[HSE06@PBE] orthorhombic lanthanum orthotantalate, N_O (site 2 of 4), substituted fraction x = 1/16: computed width of the largest electronic gap close to E_F = 2.179 eV, computed occupied-unoccupied gap = 2.008 eV, total spin magnetic moment of the cell = 1 μB, maximum local spin moment = 0.246 μB